Simulation summary

Calculations on Zn6S2SeTe3 [Cm, monoclinic] with HSE06 yield an average bond length from Zn to its 4 closest atoms of 2.529 Å.

Calculations on ordered Cd0.5Zn0.25Hg0.25Se0.5Te0.5 [Cm, monoclinic] with PBEsol yield an average bond length from Zn to its 4 closest atoms of 2.538 Å and an average bond length from Hg to its 4 closest atoms of 2.724 Å.

Calculations on ordered Mg0.2Zn0.1Hg0.7S0.6Se0.4 [C2, monoclinic] with HSE06 yield an average bond length from Zn to its 4 closest atoms of 2.379 Å and an average bond length from Hg to its 4 closest atoms of 2.598 Å.

With PBEsol, we obtain for ordered Cd0.5Zn0.125Hg0.375Se0.5Te0.5 [Cm, monoclinic] an average bond length from Zn to its 4 closest atoms of 2.529 Å and an average bond length from Hg to its 4 closest atoms of 2.717 Å.